Computed values

Cu6InO8 (Fm-3m, No. 225) by r2SCAN → elastic modulus c11 201 GPa, elastic modulus c12 125 GPa, elastic modulus c44 43.5 GPa
Pd7InSe2 (I4/mmm) by r2SCAN → minimum palladium–selenium bond distance d_min 2.55 Å, minimum palladium–indium bond distance d_min 2.82 Å, Pd–Pd nearest-neighbor distance 2.82 Å
Mg2NiCuGa4 (Amm2, No. 38) by r2SCAN → hyperbolic spectral bandwidth Δ(ħω) 0.00 eV, mean interband ε″ (800–2500 nm) 40
ordered MoTe0.5S1.5 (P3m1, No. 156) by r²SCAN+rVV10 → basal-plane hole effective mass 0.83 m0, mh* along c 13 m0
Sr2PtAg (P21/m) by r2SCAN → reflection dip wavelength λ_dip 480 nm, reflectivity at the dip wavelength 38 %
RhAuGa4 (Imma, No. 74) by r2SCAN → electron occupation of the 4d subshell per rhodium atom 8.4, normalized first moment of the occupied Rh 4d projected density of states about EF -2.90 eV, electron occupation of the 5d subshell per gold atom 9.5, normalized first moment of the occupied Au 5d projected density of states about EF -5.61 eV, electron occupation of the 4s subshell per gallium atom 1.1, normalized first moment of the occupied Ga 4s projected density of states about EF -6.68 eV
Sr2Mg3Ga2 (C2/m, No. 12) by r2SCAN → bare plasma frequency ωpl 4.04 eV, √⟨v_F²⟩ 5.83 ×10⁵ m/s, figure of merit ρ0λ 18.8 ×10⁻¹⁶ Ω m², ħω_p,min 2.98 eV, highest plasma frequency ωp in any direction 4.77 eV, electrical resistivity times electron mean free path (ρ·λ) for transport along the best axis 14.9 ×10⁻¹⁶ Ω m²
SrBiTaO6 (P-31c, No. 163) by HSE06 → theoretical energy band gap 3.09 eV